Simulation summary

AgKO₂ (space group C2/m, No. 12) was studied in DD-RSH-CAM, where its theoretical lowest direct bandgap equals 4.479 eV.
K₂O₅SSe (space group P1, No. 1) was studied in hybrid DFT (HSE06), where its theoretical lowest direct bandgap equals 5.461 eV.